r²SCAN+rVV10 gives a free-standing (001) film of 4 cation layers cut from α-PbO2-type (Pbcn) SnO2 (indexed on a 4.7 × 5.7 × 5.2 Å cell, bare) (remark: not checked against measurements; it may have no barrier to the lower form; only metastable) an energy relative to the most stable structure found for this film of 46 meV per cation and a magnitude of the vacuum-level offset between the two faces of 0.00 eV.

r²SCAN+rVV10 predicts that a freestanding Hf₀.₅Zr₀.₅O₂ membrane with (101) faces and 8 cation layers, derived from the polar oIII polymorph (Pca2_1) (polar axis c, Hf and Zr in alternate planes, at +3% biaxial strain, bare) (remark: not checked against measurements; includes the effect of the field from its faces' net charge; it may have no barrier to the lower form; only metastable) has an energy relative to the most stable structure found for this film of 37 meV per cation.